SiO2 on (110)-oriented Si0.75Ge0.25 strained to match the silicon lattice, Si dangling bond (backed by two O and one Si) with added F (charge 0; 1.7 Å into the amorphous SiO2 from the interface; nearest its centre are F at 0.8 Å, Si at 0.8 Å and O at 2.0 Å) in a stack
functional: PBEsol on HSE06 geometries
remark: atoms' shifts narrowly missed their lab check; one small model of the interface
defect-induced Si 2p core-level binding energy shift (initial-state approximation, single atom at 3.5 Å from the defect centre, higher-valued of 2 groups there): 0.07 eV
initial-state O 1s binding energy shift due to the defect, for a single atom 3.5 Å from the defect centre: 0.00 eV
initial-state Si 2p binding energy shift due to the defect, for a single atom 3.6 Å from the defect centre: 0.02 eV
initial-state O 1s binding energy shift due to the defect, for a single atom 3.6 Å from the defect centre: -0.11 eV
initial-state Si 2p binding energy shift due to the defect, for a single atom 3.7 Å from the defect centre: -0.07 eV
initial-state O 1s binding energy shift due to the defect, for a single atom 3.9 Å from the defect centre: -0.08 eV

SiO2 on the {0001} faces of 4H-SiC, Si dangling bond (backed by three C) with Sb in place of the Si (charge 0; 0.3 Å into the 4H-SiC from the interface at the Si face (0001) of 4H-SiC; nearest its centre are Sb at 0.0 Å, C at 2.1 Å and C at 2.2 Å) in a stack
functional: PBEsol on HSE06 geometries
remark: atoms' shifts narrowly missed their lab check; one small model of the interface
defect-induced ΔEB(Si 2p) (initial state, averaged over 3 atoms 3.4 Å from the defect center): -0.06 eV

Si2N2O/Si(001) stack, O vacancy (charge 0; 0.1 Å into the Si from the interface; nearest its centre are Si at 1.4 Å, Si at 1.4 Å and O at 2.6 Å) in a stack
functional: PBEsol on HSE06 geometries
remark: atoms' shifts narrowly missed their lab check; one small model of the interface
initial-state Si 2p binding energy shift due to the defect, for a single atom 3.5 Å from the defect centre: -0.01 eV
initial-state Si 2p binding energy shift due to the defect, for a single atom 3.8 Å from the defect centre: -0.01 eV
initial-state O 1s binding energy shift due to the defect, for a single atom 3.9 Å from the defect centre: -0.02 eV
initial-state Si 2p binding energy shift due to the defect, for a single atom 3.9 Å from the defect centre: -0.01 eV
defect-induced ΔEB(Si 2p) (initial state, averaged over 2 atoms 4.0 Å from the defect center): -0.07 eV
initial-state N 1s binding energy shift due to the defect, for a single atom 4.1 Å from the defect centre: -0.01 eV

a-Al2O3 on a-SiO2, O vacancy (charge 0; 4.8 Å into the amorphous SiO2 from the interface; nearest its centre are Si at 1.2 Å, Si at 1.4 Å and O at 2.1 Å) in a stack
functional: PBEsol on HSE06 geometries
remark: atoms' shifts narrowly missed their lab check; one small model of the interface
initial-state Si 2p binding energy shift due to the defect, for a single atom 1.2 Å from the defect centre: -0.04 eV
initial-state Si 2p binding energy shift due to the defect, for a single atom 1.4 Å from the defect centre: -0.09 eV
initial-state O 1s binding energy shift due to the defect, for a single atom 2.1 Å from the defect centre: 0.13 eV
initial-state O 1s binding energy shift due to the defect, for a single atom 2.3 Å from the defect centre: 0.10 eV
defect-induced initial-state O 1s binding-energy shift averaged over 3 atoms 2.5 Å from the defect center (lower-valued of 2 site types at that distance): -0.02 eV
defect-induced O 1s core-level binding energy shift (initial-state approximation, single atom at 2.5 Å from the defect centre, higher-valued of 2 groups there): 0.02 eV

epi-Si0.5Ge0.5 on (001) Si with no strain relaxation, Si vacancy (charge 0; 3.4 Å into the Si from the interface; nearest its centre are Si at 2.0 Å, Si at 2.1 Å and Si at 2.1 Å) in a stack
functional: PBEsol on HSE06 geometries
remark: atoms' shifts narrowly missed their lab check; one small model of the interface
initial-state Si 2p binding energy shift due to the defect, for a single atom 4.4 Å from the defect centre: -0.05 eV

HfO2/Si(001) stack, Si dangling bond (backed by three Si) with N in place of the Si (charge 0; 1.2 Å into the Si from the interface; nearest its centre are N at 0.0 Å, Si at 1.8 Å and Si at 1.8 Å) in a stack
functional: PBEsol on HSE06 geometries
remark: atoms' shifts narrowly missed their lab check; one small model of the interface
defect-induced initial-state Si 2p binding-energy shift for one atom 3.8 Å from the defect center (lower-valued of 2 site types at that distance): -0.26 eV
defect-induced Si 2p core-level binding energy shift (initial-state approximation, single atom at 3.8 Å from the defect centre, higher-valued of 2 groups there): 0.06 eV
defect-induced initial-state O 1s binding-energy shift for one atom 4.0 Å from the defect center (lower-valued of 2 site types at that distance): -0.46 eV
defect-induced O 1s core-level binding energy shift (initial-state approximation, single atom at 4.0 Å from the defect centre, higher-valued of 2 groups there): -0.09 eV
initial-state Hf 4f binding energy shift due to the defect, for a single atom 4.3 Å from the defect centre: -0.26 eV

SiO2/Si(001) stack, Si dangling bond (backed by three Si, a model of the Pb1 centre) with B in place of the Si (charge -1; spin moment 1 μB; 1.0 Å into the Si from the interface; nearest its centre are B at 0.0 Å, Si at 2.0 Å and Si at 2.0 Å) in a stack
functional: PBEsol on HSE06 geometries
remark: atoms' shifts narrowly missed their lab check; one small model of the interface
defect-induced initial-state Si 2p binding-energy shift for one atom 2.0 Å from the defect center (lower-valued of 2 site types at that distance): -0.76 eV
defect-induced initial-state Si 2p binding-energy shift averaged over 2 atoms 2.0 Å from the defect center (higher-valued of 2 site types at that distance): -0.47 eV
defect-induced ΔEB(O 1s) (initial state, averaged over 2 atoms 3.1 Å from the defect center): -0.65 eV
initial-state O 1s binding energy shift due to the defect, for a single atom 3.2 Å from the defect centre: -0.68 eV
initial-state Si 2p binding energy shift due to the defect, for a single atom 3.2 Å from the defect centre: -0.43 eV
initial-state Si 2p binding energy shift due to the defect, for a single atom 3.3 Å from the defect centre: -0.40 eV

a-SiO2 on a-InGaZnO4 (model 2), O vacancy with added F (charge +1; 0.5 Å into the amorphous SiO2 from the interface; nearest its centre are F at 0.0 Å, Si at 1.6 Å and In at 2.3 Å) in a stack
functional: PBEsol on HSE06 geometries
remark: atoms' shifts narrowly missed their lab check; one small model of the interface; includes a wider rearrangement of the stack
initial-state Si 2p binding energy shift due to the defect, for a single atom 1.6 Å from the defect centre: 0.77 eV
initial-state In 3d binding energy shift due to the defect, for a single atom 2.3 Å from the defect centre: 0.67 eV
initial-state O 1s binding energy shift due to the defect, for a single atom 2.5 Å from the defect centre: 0.60 eV
defect-induced initial-state O 1s binding-energy shift for one atom 2.6 Å from the defect center (lower-valued of 2 site types at that distance): 0.23 eV
defect-induced O 1s core-level binding energy shift (initial-state approximation, single atom at 2.6 Å from the defect centre, higher-valued of 2 groups there): 0.52 eV
initial-state O 1s binding energy shift due to the defect, for a single atom 3.0 Å from the defect centre: 0.41 eV